Calculated properties

We ran PBEsol on HSE06 geometries on a C-on-O substitution paired with an O-site vacancy in monoclinic Ga2O3 (charge +1, spin 1/2, on the O site with 3 Ga at a mean 1.91 Å and the O site with 4 Ga at a mean 2.01 Å, about Cs symmetry, nucleus: O with 3 Ga at 1.82 to 1.96 Å, 2.82 Å from the atom with the most spin, mean of 2 alike) (remark: this charge is never the stable one) and found that its isotropic ¹⁷O hyperfine coupling a is -26.0 MHz, its axial ¹⁷O hyperfine coupling b (A∥ = a + 2b) is -4.24 MHz, its quadrupole coupling eQVzz/h of ¹⁷O is 6.46 MHz and its net spin on the atom (in its Voronoi cell) is 0.029 electrons.
We ran r2SCAN on HSE06 geometries on an Al-on-Ti substitution paired with an O-site vacancy in rutile TiO2 (charge +2, spin 1/2, about C1 symmetry, nucleus: O with 2 Ti at 1.89 to 2.07 Å and 1 Al at 1.90 Å, 2.57 Å from the atom with the most spin) (remark: in a test radical the isotropic part was over 25% off the all-electron value) and found that its isotropic ¹⁷O hyperfine coupling a is -10.1 MHz and its axial ¹⁷O hyperfine coupling b (A∥ = a + 2b) is -8.58 MHz.
When a Li-on-Zn substitution paired with an O-site vacancy in InGaZnO4 [P2/m] (Ga and Zn ordered in rows, charge 0, spin 1/2, on the O site with 3 In and 1 Zn at a mean 2.12 Å, about Cs symmetry, nucleus: O with 1 Ga at 1.98 Å and 3 In at 2.19 to 2.23 Å, 2.19 Å from the atom with the most spin, mean of 2 alike) is calculated with r2SCAN on HSE06 geometries (remark: this charge is never the stable one; in a test radical the isotropic part was over 25% off the all-electron value), the isotropic ¹⁷O hyperfine coupling a is -75.4 MHz and the axial ¹⁷O hyperfine coupling b (A∥ = a + 2b) is -9.43 MHz.
When a N interstitial defect in corundum (Al2O3) (charge 0, spin 1/2, about C1 symmetry, nucleus: O with 4 Al at 1.86 to 1.99 Å, 2.52 Å from the atom with the most spin) is calculated with r2SCAN on HSE06 geometries (remark: in a test radical the isotropic part was over 25% off the all-electron value), the isotropic ¹⁷O hyperfine coupling a is -4.87 MHz and the axial ¹⁷O hyperfine coupling b (A∥ = a + 2b) is -2.09 MHz.
We ran PBEsol on HSE06 geometries on an Al-on-Ti substitution in tetragonal SrTiO3 [I4/mcm] (charge +1, spin 1, about C1 symmetry, nucleus: O with 2 Ti at 1.96 Å and 2 Sr at 2.62 to 2.71 Å, 2.71 Å from the atom with the most spin, mean of 2 alike) (remark: some of the distortion may be the host's own) and found that its isotropic ¹⁷O hyperfine coupling a is -2.60 MHz, its axial ¹⁷O hyperfine coupling b (A∥ = a + 2b) is -5.65 MHz, its quadrupole coupling eQVzz/h of ¹⁷O is -1.06 MHz and its net spin on the atom (in its Voronoi cell) is 0.074 electrons.
When an Ag-on-Zn substitution in wurtzite ZnO (charge +1, spin 1, about Cs symmetry, nucleus: O with 4 Zn at 1.95 to 1.98 Å, 5.1 Å from the atom with the most spin, mean of 2 alike) is calculated with HSE, the isotropic ¹⁷O hyperfine coupling a is -1.08 MHz, the axial ¹⁷O hyperfine coupling b (A∥ = a + 2b) is -1.74 MHz, the quadrupole coupling eQVzz/h of ¹⁷O is -0.52 MHz, the field-gradient asymmetry η is 0.38, the net spin on the atom (in its Voronoi cell) is 0.019 electrons and the net p spin on the atom (in its PAW sphere) is 0.018 electrons.
When a Hf-on-Si substitution paired with a H interstitial defect in α-quartz SiO2 [P3221] (charge 0, spin 1/2, about C1 symmetry, nucleus: O with 1 Si at 1.60 Å and 1 Hf at 1.93 Å, 2.43 Å from the atom with the most spin) is calculated with HSE (remark: this charge is never the stable one), the isotropic ¹⁷O hyperfine coupling a is -9.58 MHz, the axial ¹⁷O hyperfine coupling b (A∥ = a + 2b) is -6.98 MHz, the quadrupole coupling eQVzz/h of ¹⁷O is -2.82 MHz, the field-gradient asymmetry η is 0.22, the net spin on the atom (in its Voronoi cell) is 0.036 electrons and the net s spin on the atom (in its PAW sphere) is 0.001 electrons.
We ran HSE on an Al-on-Si substitution paired with a N-site vacancy in Si2N2O [Cmc21] (charge +1, spin 1/2, about C1 symmetry, nucleus: O with 2 Si at 1.59 to 1.67 Å, 3.65 Å from the atom with the most spin) (remark: this charge is never the stable one; not fully relaxed) and found that its isotropic ¹⁷O hyperfine coupling a is -42.5 MHz, its axial ¹⁷O hyperfine coupling b (A∥ = a + 2b) is -4.71 MHz, its quadrupole coupling eQVzz/h of ¹⁷O is -5.65 MHz, its field-gradient asymmetry η is 0.29, its net spin on the atom (in its Voronoi cell) is 0.036 electrons and its net s spin on the atom (in its PAW sphere) is 0.005 electrons.
When an As-on-O substitution in m-HfO2 (charge +2, spin 1/2, on the O site with 3 Hf at a mean 2.08 Å, about C1 symmetry, nucleus: O with 4 Hf at 2.13 to 2.28 Å, 2.79 Å from the atom with the most spin) is calculated with PBEsol on HSE06 geometries (remark: this charge is never the stable one), the isotropic ¹⁷O hyperfine coupling a is -16.0 MHz, the axial ¹⁷O hyperfine coupling b (A∥ = a + 2b) is -6.27 MHz, the quadrupole coupling eQVzz/h of ¹⁷O is 0.69 MHz and the net spin on the atom (in its Voronoi cell) is 0.048 electrons.
We ran PBEsol on HSE06 geometries on Cu on Hf's site in HfZrO4 [Pc] (polar orthorhombic phase, Hf and Zr in alternate (001) planes, charge 0, spin 3/2, about C1 symmetry, nucleus: O with 1 Cu at 1.96 Å and 2 Zr at 2.03 to 2.15 Å, 1.96 Å from the atom with the most spin) (remark: a lower, rearranged state exists) and found that its isotropic ¹⁷O hyperfine coupling a is -15.4 MHz, its axial ¹⁷O hyperfine coupling b (A∥ = a + 2b) is -10.8 MHz, its quadrupole coupling eQVzz/h of ¹⁷O is -4.74 MHz and its net spin on the atom (in its Voronoi cell) is 0.207 electrons.
When a vacancy of O next to a vacancy of Si in HfSiO4 [I41/amd] (charge -1, spin 1/2, about C1 symmetry, nucleus: O with 2 Hf at 2.05 to 2.13 Å and 1 O at 2.22 Å, with the most spin) is calculated with DD-PBE0 on HSE06 geometries (remark: this charge is never the stable one), the isotropic ¹⁷O hyperfine coupling a is -63.7 MHz, the axial ¹⁷O hyperfine coupling b (A∥ = a + 2b) is -131 MHz, the quadrupole coupling eQVzz/h of ¹⁷O is -14.9 MHz and the net spin on the atom (in its Voronoi cell) is 0.875 electrons.
When a Ge-site vacancy paired with a H interstitial defect in rutile GeO2 (charge -2, spin 1/2, about Cs symmetry, nucleus: O with 2 Ge at 1.91 to 1.92 Å, with the most spin) is calculated with DD-PBE0 on HSE06 geometries, the isotropic ¹⁷O hyperfine coupling a is -51.4 MHz, the axial ¹⁷O hyperfine coupling b (A∥ = a + 2b) is -133 MHz, the quadrupole coupling eQVzz/h of ¹⁷O is -13.4 MHz and the net spin on the atom (in its Voronoi cell) is 0.893 electrons.
We ran PBEsol on HSE06 geometries on a vacancy of Mg next to a vacancy of Mg in MgO [Fm-3m] (charge -2, spin 1, about D2h symmetry, nucleus: O with 4 Mg at 2.04 to 2.11 Å, with the most spin, mean of 2 alike) and found that its isotropic ¹⁷O hyperfine coupling a is -11.7 MHz, its axial ¹⁷O hyperfine coupling b (A∥ = a + 2b) is -43.2 MHz, its quadrupole coupling eQVzz/h of ¹⁷O is -10.3 MHz and its net spin on the atom (in its Voronoi cell) is 0.588 electrons.
We ran HSE on Na on In's site in bixbyite In2O3 [Ia-3] (charge -1, spin 1/2, on the In site with 6 O at a mean 2.18 Å, about C1 symmetry, nucleus: O with 4 In at 2.17 to 2.24 Å, 2.68 Å from the atom with the most spin) (remark: this charge is never the stable one) and found that its isotropic ¹⁷O hyperfine coupling a is -5.97 MHz, its axial ¹⁷O hyperfine coupling b (A∥ = a + 2b) is -11.9 MHz, its quadrupole coupling eQVzz/h of ¹⁷O is -1.96 MHz, its field-gradient asymmetry η is 0.60, its net spin on the atom (in its Voronoi cell) is 0.066 electrons and its net s spin on the atom (in its PAW sphere) is 0.001 electrons.
We ran HSE on a Cl-on-C substitution paired with an O interstitial defect in 4H-SiC [P63mc] (4H polytype, charge 0, spin 1/2, on the quasi-cubic site of C, about Cs symmetry, nucleus: O with 3 Si at 1.68 to 1.99 Å, part of the defect, 3.91 Å from the atom with the most spin) and found that its isotropic ¹⁷O hyperfine coupling a is -2.34 MHz, its axial ¹⁷O hyperfine coupling b (A∥ = a + 2b) is -0.17 MHz, its quadrupole coupling eQVzz/h of ¹⁷O is 4.80 MHz, its field-gradient asymmetry η is 0.82, its net spin on the atom (in its Voronoi cell) is 0.001 electrons and its net p spin on the atom (in its PAW sphere) is 0.001 electrons.
We ran PBEsol on HSE06 geometries on a H interstitial defect paired with interstitial O in monoclinic ZrO2 [P21/c] (charge 0, spin 1/2, about C1 symmetry, nucleus: O with 1 H at 0.97 Å and 3 Zr at 2.28 to 2.40 Å, part of the defect, 2.04 Å from the atom with the most spin) (remark: this charge is never the stable one) and found that its isotropic ¹⁷O hyperfine coupling a is -59.0 MHz, its axial ¹⁷O hyperfine coupling b (A∥ = a + 2b) is -44.3 MHz, its quadrupole coupling eQVzz/h of ¹⁷O is 4.36 MHz and its net spin on the atom (in its Voronoi cell) is 0.258 electrons.